Calculations on the initial uptake of HfCl4 after the inhibitor (dimethylamino)trimethylsilane (100 Pa; a full layer wherever it stays) on bare Cu(111) versus amorphous Si2N2O with 1.7 NH2, 3.4 OH and 3.4 NH per nm² (precursor at 10 Pa) with transition-state theory on r²SCAN+rVV10 (no better than guessing on published processes) (remark: this method missed its lab check on sticking probabilities; first steps on ideal surfaces, not a film's selectivity; one patch of a glass that a learned potential made; the limits are for a further step that takes 1 s or no time; the slab has a lower form; this approach missed its lab check on selectivity; uptake on Si2N2O may be too low) yield a log10 uptake-rate ratio, Cu(111) over Si2N2O, at 150 °C (lower bound) of 20.1, a log10 uptake-rate ratio, Cu(111) over Si2N2O, at 250 °C (lower bound) of 14.2, a log10 uptake-rate ratio, Cu(111) over Si2N2O, at 350 °C (lower bound) of 10.3, an upper estimate of log10 of the uptake rate on Cu(111) relative to Si2N2O at 150 °C of 23.2, an upper estimate of log10 of the uptake rate on Cu(111) relative to Si2N2O at 250 °C of 19.8 and an upper estimate of log10 of the uptake rate on Cu(111) relative to Si2N2O at 350 °C of 17.4.